| Crystal | Space group | Theory | E_form [eV/atom] | experimental value |
|---|---|---|---|---|
| Zr4Co2In3Sn2 | P2/m, no. 10 | r2SCAN meta-GGA | -0.4 | - |
| MgGe(PO4)2 | C2/m | r2SCAN meta-GGA | -2.4 | - |
| LaTeCl | Pnma | HSE06+D3 | -2.3 | - |
| Li2GeF6 | P42/mnm | r2SCAN0 | -3.1 | - |
| Sc3SbSe2 | C2/c, no. 15 | r2SCAN+rVV10 | -1.6 | - |
| AgScSe2 | P3m1 | r2SCAN meta-GGA | -1.3 | - |
| Lu2CdO4 | Pnma | r2SCAN meta-GGA | -3.0 | - |
| zinc-blende aluminum phosphide | F-43m, no. 216 | r2SCAN meta-GGA | -0.7 | formation enthalpy -166.5 kJ/mol (single crystal, 298 K) |
| ZrCu2Cd | Fm-3m | r2SCAN meta-GGA | -0.2 | - |
| kesterite Ag2ZnGeS4 | - | r2SCAN meta-GGA | -0.5 | Ag2ZnGeS4 (phase not stated): formation enthalpy -449.2 kJ/mol (298 K) |
| Nb4Fe2N | Fd-3m, no. 227 | r2SCAN meta-GGA | -0.5 | - |
| TbMn4Si2 | Cmmm, no. 65 | r2SCAN meta-GGA | -0.4 | - |
| ordered In0.5Ga0.5O | R-3m, no. 166 | r2SCAN meta-GGA | -1.6 | - |
| Na4Fe(P3O9)2·2H2O | P-1, no. 2 | r2SCAN+U | -2.2 | - |
| K2CuP | Cmcm, no. 63 | r2SCAN meta-GGA | -0.4 | - |
| α-CuVO3 | - | r2SCAN meta-GGA | -1.9 | - |
| AuAlTe2 | I-42d, no. 122 | r2SCAN+rVV10 | -0.3 | - |
| La2NiZn | Amm2, no. 38 | r2SCAN meta-GGA | -0.3 | - |
| Y2Ni2Hg | Cmmm, no. 65 | r2SCAN meta-GGA | -0.5 | - |
| LaTe5 | Cmcm, no. 63 | r2SCAN+D4 | -0.7 | - |
| AgPN2 | I-42d, no. 122 | r2SCAN+rVV10 | -0.2 | - |
| AgZn2GaS4 | I-42m, no. 121 | HSE06 hybrid DFT | -0.8 | - |
| HfTe4 | P21/m | optB86b-vdW | -0.5 | - |
| LaAl | Cmcm | r2SCAN+rVV10 | -0.5 | - |